When B3AlN4 in No. 38 is calculated with DFT (PBEsol), the lowest optical phonon at the zone centre (negative if imaginary) is 309.1 cm⁻¹. We ran DFT (r2SCAN) on ScTi2AsO6 in No. 146 and found that its magnetic moment is 0.20 μB per atom. When Ti3Ta5 in P4/mmm is calculated with DFT (PBEsol), the computed band gap is 0.00 eV. When Li2SrGeSe4 in I-42m (at 1 GPa) is calculated with hybrid DFT (HSE06), the change in volume is -2.610 %. When Sc4ZrAu in No. 123 is calculated with hybrid DFT (HSE06), the bulk modulus is 68 GPa. We ran MACE-MPA-0 (machine-learned potential) on W2TaSe6 in No. 8 (remark: doubtful: it includes the strain energy of another functional's geometry) and found that its formation energy is -0.65 eV per atom. When K2PdBr3Cl in No. 38 is calculated with hybrid DFT (HSE06), the volume is 34.0 Å³ per atom. We ran DFT (r2SCAN) on PtCu5 in No. 65 (at 5 GPa) and found that its elastic Debye temperature is 346.5 K. When Zr5TaSi4 in No. 83 (-1.2% biaxial strain in the (001) plane) is calculated with PET-OMAD-S (machine-learned potential), the volume is 17.5 Å³ per atom. We ran DFT (PBEsol) on Nb8Cd in No. 139 and found that its elastic constant C33 is 254.9 GPa, its elastic constant C44 is 51.07 GPa, its Poisson's ratio (Hill average) is 0.391, its longitudinal speed of sound in a polycrystal is 5.040 km/s, its transverse speed of sound in a polycrystal is 2.132 km/s and its elastic Debye temperature is 275.0 K. When WRu3CoSi5 in P4mm is calculated with RPA@r2SCAN, the formation energy is -0.33 eV per atom. When Sc3CP in No. 63 is calculated with HSE12, the computed band gap is 0.00 eV. When PuNTe in P4/nmm (+3% biaxial strain in the (001) plane) is calculated with DFT (PBEsol), the volume is 18.8 Å³ per atom. When Cr2OSBr2 in No. 59 (at 0.5 GPa) is calculated with r2SCAN+rVV10, the magnetic moment is 1.00 μB per atom. When Hf7AlN2 in Fm-3m (on the lattice of Ti7AlN2) is calculated with DFT (PBEsol), the Poisson's ratio (Hill average) is 0.329, the longitudinal speed of sound in a polycrystal is 5.844 km/s, the transverse speed of sound in a polycrystal is 2.953 km/s and the elastic Debye temperature is 410.3 K. When Ba2Lu2O5 in No. 46 (-0.75% biaxial strain in the (100) plane) is calculated with DFT (r2SCAN), the computed smallest direct gap is 2.518 eV. We ran PET-OMat-S (machine-learned potential) on FeVAs2O8F2 in No. 2 (remark: without LO-TO splitting) and found that its highest zone-center phonon is 891 cm⁻¹. When MgV2O4 in No. 63 (spins alternating (010) planes) is calculated with DFT (PBEsol), the magnetic moment is 0.00 μB per atom. We ran HSE12s on Sr3MnFeO7 in No. 107 and found that its magnetic moment is 0.58 μB per atom. We ran EAM (force field) on FeCoPt5 in No. 160 (+1.5% uniaxial strain along [0001]) and found that its volume is 13.9 Å³ per atom. When VC in Cmcm is calculated with DFT (PBEsol), the density is 6.389 g/cm³, the mean distance to the nearest neighbour is 1.984 Å, the lattice constant a is 2.973 Å, the lattice constant b is 7.549 Å, the lattice constant c is 2.917 Å and the mean distance from the C site to its 2 nearest neighbours is 1.825 Å. When VC (cubic, Fm-3m) is measured, the density is 5.71 g/cm³ (theoretical density). When KRb3Li4Te4 in No. 107 (-1.5% biaxial strain in the (001) plane, other dimensions held) is calculated with GLLB-SC (remark: doubtful), the hole mass (harmonic mean over directions) is 0.894 m_e. We ran WC on VMo2 in No. 164 and found that its volume is 14.7 Å³ per atom. We ran DFT (r2SCAN) on NiAs-type MgTe in P63/mmc (+1.5% biaxial strain in the (0001) plane) and found that its electron effective mass is 0.29 electron masses.